Compound, Theory, Shortest O–Ti bond length between adsorbate and surface [Å], Adsorbate O–O bond length [Å]
O2 adsorbed on N/Ti-terminated TiN(100), rev-vdW-DF2, 1.93, 1.42